First-principles data

rutile TiO2 (P42/mnm), Cr on Ti's site, charge +1, spin 1/2, about C1 symmetry, nucleus: Ti with 6 O at 1.92 to 2.00 Å, 2.96 Å from the atom with the most spin
functional: HSE06
remark: hardly checked against measurements for such a metal
isotropic part of the ⁴⁷Ti hyperfine tensor: -7.21 MHz
dipolar hyperfine constant T for ⁴⁷Ti (A∥ = a_iso + 2T): -0.59 MHz

amorphous SiO2 surface carrying 4.1 × 10¹⁴ OH/cm², band of the symmetric Si-O stretch of O bonded to C and Si (mixed with the Si-C stretch of CH2 bonded to C and Si; one mode per cell) at the reacting site after the step O-H* + Si(nPr)(OMe)3 → O-Si(nPr)(OMe)2* + MeOH, 1.5 nm² cell
functional: r2SCAN+rVV10
remark: such values missed their lab check in r2SCAN+rVV10; one small patch, and a learned potential made the glass; the product may have lower forms
ω_harm: 803 1/cm
harmonic frequency ω of the deuterated analog (D for H): 739 1/cm